Computed values

When Cs2RbInF6 (space group No. 225) (under uniaxial strain of -4.5% in the [111] direction) is calculated with r²SCANh, the computed smallest direct gap is 7.663 eV.
When a two-dimensional crystal of ordered W0.5Mo0.5Te2 (under an in-plane biaxial strain of +0.8%) is calculated with RPBE (remark: doubtful: the k-points may have missed a band edge, or a crossing of bands), the computed smallest direct gap is 0.989 eV.